Computed values

Calculations on Al-site Cd (site 1 of 4) in trigonal Al4Mo3Ti5N4 (No. 156) (25% Cd-doped) with r2SCAN meta-GGA yield a length of lattice vector a of 2.995 Å, a c lattice constant of 27.39 Å, an average distance from the dopant site to its 12 nearest neighbors of 3.000 Å and a change in cell volume per atom of 2.495 %.
With PET-OMAD-S (machine-learned potential), we obtain for monoclinic BiSnCuTe3 (No. 11) a compression modulus of 33 GPa.